{"compound": "the reaction TiCl4* + AlI2* → AlClI2* + TiCl3* on Al-terminated Al3Ti(110)", "method": "harmonic transition-state theory on optB88-vdW//rev-vdW-DF2", "remark": "the same calculation in rev-vdW-DF2 missed its lab check on barriers; the saddle has no imaginary mode on a rigid slab; the program warned about an electronic state", "log10 of the forward rate constant in s⁻¹ (200 °C, per site at unit coverages)": 8.2, "log10 of the forward rate constant in s⁻¹ (300 °C, per site at unit coverages)": 9.0, "log10 of the forward rate constant in s⁻¹ (400 °C, per site at unit coverages)": 9.6, "log10 of the backward rate constant in s⁻¹ (300 °C, per site at unit coverages)": 10.8}
{"compound": "amorphous Ta2O5 surface with an OH density of 4.7 nm⁻²", "system": "reaction O-H* + HfCl4 → O-HfCl3* + HCl at a full inhibitor layer of butylphosphonic acid (bound by BuPO3H2 + OH* → PC4H10O3* + H2O; 4.7 per nm²), less one molecule per cell,, 1.27 nm² supercell, gas pressure 10 Pa", "method": "transition-state theory on HSE06-D3(BJ)//r2SCAN+rVV10", "remark": "not checked against measurements; an unconfirmed saddle; one patch of a glass that a learned potential made; the reference layer relaxed to a lower form; the slab has a lower form; with estimated vibrations", "log10 of the rate constant of the reaction from the adsorbed state in s⁻¹ (250 °C)": -7.5}
{"compound": "loss of one I atom from adsorbed SiBrI2 to the surface, forming SiBrI* and I*, on Si-terminated NbSi2(10-12)", "method": "RPBE//rev-vdW-DF2", "activation barrier from the adsorbed reactant [eV]": 0.09}
{"compound": "α-Al2O3 (0001) (hydroxylated, bridging OH: 15.3 nm⁻²)", "system": "Sn atom (bonded to 4 F, and to 2 O of the surface) of intact adsorbed SnF4, surface coverage 0.73 nm⁻²", "method": "r2SCAN+rVV10", "remark": "at best metastable, as a reacted form is lower; a bond of the surface opens", "shortest bond length Sn-F [Å]": 1.91, "longest bond length Sn-F [Å]": 1.98, "shortest bond length Sn-O (to the surface) [Å]": 2.15, "longest bond length Sn-O (to the surface) [Å]": 2.17, "height above the adsorbate-free surface's top heavy atom [Å]": 2.1}
{"compound": "amorphous Si3N4 surface with 4.3 NH2 nm⁻² and 4.3 NH nm⁻²", "system": "reaction [C2F3O2]* + Hf(NMe2)4 → NMe2* + [C2F3O2]Hf(NMe2)3 (Hf(NMe2)4 = tetrakis(dimethylamido)hafnium) at a full inhibitor layer of CF3COOH (bound by CF3COOH + NH2* → C2O2F3* + NH3; 3.4 per nm²), 1.16 nm² supercell, gas pressure 10 Pa", "method": "transition-state theory on rev-vdW-DF2//r2SCAN+rVV10", "remark": "not checked against measurements; an unconfirmed saddle; its edge-sharing tetrahedra may be unusually reactive; one patch of a glass that a learned potential made; the slab has a lower form; with estimated vibrations", "log10 of the rate constant of the reaction from the adsorbed state in s⁻¹ (250 °C)": -17.3}
{"compound": "Ru", "space_group": "P63/mmc", "system": "free-standing 1.76 nm thick (11-20) film, 13 atomic layers", "method": "r²SCAN", "remark": "magnetic here, unlike the bulk, perhaps spuriously; functionals differ widely on its moments", "largest atomic magnetic moment [μB]": 0.98, "lowest atomic magnetic moment (negative if opposed to the largest) [μB]": -0.03, "net sum of the atomic magnetic moments (per 26-atom cell) [μB]": 3.70}
{"compound": "amorphous Y2O3", "system": "reaction Y-O + HF → Y-F + H-O of one molecule with one Y-O bond, at one 2.18 Å bond picked for a low product, with the attacked Y bonded to 6 O, and the leaving O to 3 Y at angles of 98° and 110° to the bond", "method": "r2SCAN+rVV10", "remark": "this method missed its lab check on reaction energies; a learned potential made the glass; other bonds change too; the search is unsure in glasses with a metal; the molecule falls apart with no barrier; the attacked bond doesn't fully break", "reaction energy (from the free gas and the empty glass, negative if favourable) [eV]": -2.53}
{"compound": "H-terminated Si(001)-(2×1) with one subsurface Sb atom directly below the reaction site", "system": "reaction H* + H* → H2(g) (recombinative desorption) at the two atoms of one dimer (Si-H and Si-H), 2.36 nm² simulation cell", "method": "transition-state theory on RPBE//r2SCAN+rVV10", "remark": "r2SCAN+rVV10 missed its lab check on barriers; its electronic state is in doubt", "log10 of the rate constant of crossing the barrier in s⁻¹ (400 °C)": -1.1, "log10 of the rate constant of crossing the barrier in s⁻¹ (600 °C)": 2.4, "log10 of the rate constant of crossing the barrier in s⁻¹ (800 °C)": 4.5, "log10 of the rate constant of crossing the barrier in s⁻¹ (1000 °C)": 6.0}
{"compound": "clean Mo(110)", "system": "reaction GaMe3 → GaMe2* + Me* (GaMe3 = trimethylgallium) at a full inhibitor layer of aniline (bound by aniline → C6H6N* + ½ H2; 2.6 per nm²), 1.54 nm² supercell, gas pressure 10 Pa", "method": "transition-state theory on optB88-vdW//r2SCAN+rVV10", "remark": "not checked against measurements; an unconfirmed saddle; its electronic state is in doubt; the inhibitors move aside, over an unknown barrier; the product can fall back, so it assumes a further step that takes 1 s; with estimated vibrations", "log10 of the net rate per site in s⁻¹, ignoring competing reactions (150 °C)": -17.6, "log10 of the net rate per site in s⁻¹, ignoring competing reactions (250 °C)": -17.0, "log10 of the net rate per site in s⁻¹, ignoring competing reactions (350 °C)": -16.5}
{"compound": "gas-phase silylation Ru(MeCp)2 + SiH4 → Ru(MeCp)(SiH3) + MeCpH", "system": "MeCpH: 1-methylcyclopentadiene", "method": "ωB97M-V//ωB97X-D3(BJ)", "remark": "not checked against measurements", "reaction enthalpy at 298 K [kJ/mol]": 298.0, "Gibbs energy of reaction at 100 °C and 1 bar [kJ/mol]": 271.5, "Gibbs energy of reaction at 200 °C and 1 bar [kJ/mol]": 264.3, "Gibbs energy of reaction at 300 °C and 1 bar [kJ/mol]": 257.0, "Gibbs energy of reaction at 400 °C and 1 bar [kJ/mol]": 249.7}
{"compound": "an adatom of Se on free-standing monolayer 2H-WSe2", "method": "dielectric-dependent range-separated hybrid r2SCAN", "most stable charge with Fermi level in mid gap [e]": 0.00, "highest stable charge [e]": 0.00, "lowest stable charge [e]": -1}
{"compound": "beryllium–iron neutral-atom pair in isolation", "system": "energetically most favorable electronic state identified", "method": "scalar-relativistic r2SCAN", "highest occupied orbital energy (1.4 Å apart) [eV]": -4.07, "highest occupied orbital energy (1.5 Å apart) [eV]": -3.95, "highest occupied orbital energy (1.6 Å apart) [eV]": -3.85, "highest occupied orbital energy (1.8 Å apart) [eV]": -4.24, "highest occupied orbital energy (2 Å apart) [eV]": -4.41}
{"compound": "amorphous Ga-Zn mixed oxide with a molar Ga-to-Zn ratio of 5:1", "system": "O atom (bonded to 3 Ga; 2.19 Å from the defect) at interstitial H (charge -1; as a hydroxyl; nearest metals Ga at 2.3 Å, Zn at 2.8 Å, Ga at 3.0 Å, Ga at 3.1 Å and Ga at 3.1 Å)", "method": "HSE06 on r2SCAN geometries", "remark": "such values missed their lab check; a learned potential made the glass; metals trap two of the electrons, and in HSE06 such forms are almost never as stable as charge +1", "quadrupole coupling C_Q of ¹⁷O [MHz]": 4.11}
{"compound": "gaseous SbH2⁺", "system": "singlet, cation of: antimony dihydride", "method": "ωB97X-D3(BJ)", "Hirshfeld charge on the Sb atom [e]": 0.95, "Hirshfeld charge on each H atom [e]": 0.02}
{"compound": "the gas-phase dissociation CF3CF=CHF⁻ → CHFCFCF2 + F⁻", "system": "parent molecule: (Z)-1,2,3,3,3-pentafluoropropene", "method": "ωB97M-V//ωB97X-D3(BJ)", "remark": "not checked against measurements; the ion is twisted about the double bond; the ion is at best metastable", "dissociation energy at 0 K [eV]": 1.66}
{"compound": "zinc-blende GaAs", "space_group": "F-43m", "system": "vacancy of Ga, charge -1, spin 1, about C3v symmetry, nucleus: Ga with 4 As at 2.45 to 2.46 Å, 4.86 Å from the atom with the most spin, mean of 3 alike", "method": "DD-PBE0 on HSE06 geometries", "remark": "probably depends on the cell's size; the isotropic part lacks core polarization", "isotropic ⁶⁹Ga hyperfine coupling a [MHz]": -6.07, "axial ⁶⁹Ga hyperfine coupling b (A∥ = a + 2b) [MHz]": -0.14}
{"compound": "gas-phase abstraction Cu(acac)2 + OH → Cu(CH3C(O)CHC(CH2)O)(acac) + H2O", "system": "acac: acetylacetonate", "method": "transition-state theory with Eckart tunneling on ωB97M-V//ωB97X-D3(BJ)", "remark": "not checked against measurements", "log10 of the reaction probability per collision (100 °C, high-pressure limit)": -3.3, "log10 of the reaction probability per collision (200 °C, high-pressure limit)": -3.3, "log10 of the reaction probability per collision (300 °C, high-pressure limit)": -3.4, "log10 of the reaction probability per collision (400 °C, high-pressure limit)": -3.4}
{"compound": "Si-Si bond-breaking attack of HF2⁻(aq) on the Si(SiH3)F2-SiH3 cluster model of silicon", "system": "associative pathway, 3 additional explicit waters, etchant concentration 1 mol/L", "method": "LC-ωPBE-D3(BJ)/SMD//B3LYP-D4", "remark": "this method missed its lab check; in ωB97M-V/SMD it lies below a neighboring minimum, so is no barrier from that side; the vibrations don't confirm a saddle", "Gibbs energy of the first transition state relative to the separated reactants (Si-F forms, 25 °C) [kJ/mol]": 21.0}
{"compound": "amorphous SiO2 with 4.1 OH per nm²", "system": "Si atom (in ClHSi; bonded to H and Cl, and to 2 O of the surface) of the adsorbed product of the step O-H* + O-SiHCl2* → (O)2SiHCl* + HCl (earlier: SiHCl3 binds at O-H and loses Cl as HCl), coverage 0.69 per nm²", "method": "r2SCAN ΔSCF on r2SCAN+rVV10 geometries", "remark": "its lab check passed, but had no case like this; one small patch, and a learned potential made the glass; the surface is metastable, as it has a lower form; the product may have lower forms", "core-level Si 2p3/2 binding energy (from the vacuum level of the adsorbate-free surface, calibrated to one measured line) [eV]": 108.73, "core-level Si 2p3/2 binding-energy shift (relative to the substrate's own line) [eV]": -0.13, "initial-state part of the Si 2p3/2 shift (relative to the substrate's own line) [eV]": -0.12, "final-state (screening) part of the Si 2p3/2 shift (relative to the substrate's own line) [eV]": -0.01}
{"compound": "MgIr2", "space_group": "P63/mmc", "system": "r2SCAN structure", "method": "r2SCAN + spin-orbit coupling + Boltzmann transport with a constant relaxation time", "remark": "the same calculation in r2SCAN missed its lab check on Hall coefficients for a constant mean free path", "ordinary weak-field Hall coefficient at 295 K (negative if electron-like) (field along a) [×10⁻¹⁰ m³/C]": 0.903, "ordinary weak-field Hall coefficient at 295 K (negative if electron-like) (field along c) [×10⁻¹⁰ m³/C]": 9.04, "ordinary weak-field Hall coefficient at 295 K (negative if electron-like) (averaged over directions) [×10⁻¹⁰ m³/C]": 3.61}
{"compound": "Si(100)-(2×1), with one NH2 and one H on each dimer, and every NH2 on the same side of the row", "system": "Hf atom (in C9H24HfN3; bonded to 3 N, and to 2 N of the surface) of the adsorbed product of the step N-H* + Hf(NEtMe)4 → N-Hf(NEtMe)3* + HNEtMe, coverage 0.85 per nm²", "method": "HSE06 ΔSCF on r2SCAN+rVV10 geometries", "remark": "its lab check passed, but had no case like this; its calibration, in a metal, may not carry over; the product may have lower forms; less sure, as electrons probably drifted into a level that the hole pulls down; less sure for a transition metal in a compound", "core-level Hf 4f7/2 binding energy (from the vacuum level of the adsorbate-free surface, calibrated to one measured line) [eV]": 19.27}
{"compound": "bare Ir(111)", "system": "surface Ir atom (bonded to 9 Ir, and to O of the adsorbate; level with the adsorbate-free surface's top heavy atom) beside reacted SOCl2 (split into OS (on Ir) and 2 × Cl (on Ir)), coverage 0.98 per nm²", "method": "PBEsol ΔSCF on r2SCAN+rVV10 geometries", "remark": "other products may be lower", "core-level Ir 4f7/2 binding energy (from the Fermi level, calibrated to one measured line) [eV]": 60.68, "core-level Ir 4f7/2 binding-energy shift (relative to the substrate's own line) [eV]": -0.13}
{"compound": "rutile SnO2", "system": "Ni_Sn center, q = 0", "method": "r²SCAN", "remark": "such values missed their lab check", "initial-state O 1s binding-energy shift from the perfect crystal (mean over 6 atoms 1.9 Å from the defect's centre) [eV]": 0.21, "initial-state O 1s binding-energy shift from the perfect crystal (mean over 4 atoms 3.6 Å from the defect's centre) [eV]": -0.06, "initial-state O 1s binding-energy shift from the perfect crystal (mean over 2 atoms 4.6 Å from the defect's centre) [eV]": 0.09}
{"compound": "LuAgSn", "space_group": "P-62m", "system": "r2SCAN structure", "method": "HSE06 + Boltzmann transport with a constant mean free path", "remark": "not checked against measurements", "transverse orbital magnetoresistance Δρ/ρ (averaged over three axes, with field times mean free path at 100 T nm) [%]": 1.4, "transverse orbital magnetoresistance Δρ/ρ (averaged over three axes, with field times mean free path at 1000 T nm) [%]": 79, "longitudinal orbital magnetoresistance Δρ/ρ (averaged over three axes, with field times mean free path at 100 T nm) [%]": 0.38, "longitudinal orbital magnetoresistance Δρ/ρ (averaged over three axes, with field times mean free path at 1000 T nm) [%]": 12}
{"compound": "two MnP-type NiSi(010) electrodes joined by 7 S atoms per nm²", "system": "bottom layer named first, in-plane close-packed directions parallel", "method": "LAK + Landauer transport", "remark": "the same calculation in r2SCAN missed its lab check on sharp joins of pure metals; an idealized interface", "specific resistance [fΩ m²]": 3.17, "mean electron reflection probability [%]": 63.7, "Landauer conductance per area [×10¹⁵ S/m²]": 0.2011}
{"compound": "titanium–molybdenum neutral-atom pair in isolation", "system": "lowest unrestricted SCF solution located", "method": "scalar-relativistic MP2", "remark": "unlike r2SCAN's", "net number of unpaired spins (0.45 Å apart)": 0.00, "net number of unpaired spins (1.6 Å apart)": 0.00, "net number of unpaired spins (1.8 Å apart)": 0.00}
{"compound": "clean W(100)", "system": "one impact of a neutral 15 eV He atom, incident along the normal, on a line that passes 1.81 Å from W at the top and 1.89 Å from W at the top, slab at 0 K, at the moment of the greatest force on the projectile", "method": "r2SCAN+rVV10 on r2SCAN geometries", "remark": "not checked against measurements; one trajectory, not a mean", "potential energy (relative to the slab at rest and the projectile far away) [eV]": 11.87}
{"compound": "ionizing electron–MgI(NH2) collision producing MgI + NH2⁺ + 2e in the gas phase", "method": "ωB97M-V//ωB97X-D3(BJ)", "remark": "not checked against measurements", "thermochemical threshold energy at 0 K [eV]": 14.69}
{"compound": "the reaction CH3C(CH2)N* → CH2C(CH2)N* + H* on Si-terminated NiSi2(111)", "method": "optB88-vdW//rev-vdW-DF2", "remark": "the same calculation in rev-vdW-DF2 missed its lab check", "activation barrier from the adsorbed reactant [eV]": 1.00}
{"compound": "Co(CH2CHCH2)(CO)3(a) → Co(CO)3(a) + CH2CHCH2(a), CoSi(100), Co/Si termination", "method": "RPBE//rev-vdW-DF2", "remark": "this method puts whole depositions too far uphill", "reaction energy (each species adsorbed separately) [eV]": -1.93}
{"compound": "gas-phase reaction BiF2 → BiF + F", "method": "r2SCAN-D4//PBE0-D3(BJ)", "remark": "not checked against measurements; spin-orbit coupling is treated only roughly", "bond dissociation enthalpy at 298 K [kJ/mol]": 368.9}
{"compound": "reaction CH3CH* → CH3C* + H* on Si-terminated ZrSi2(021) (axes c < a < b)", "method": "optB88-vdW//rev-vdW-DF2", "remark": "not checked against measurements", "reaction energy (each species adsorbed separately) [eV]": -0.22}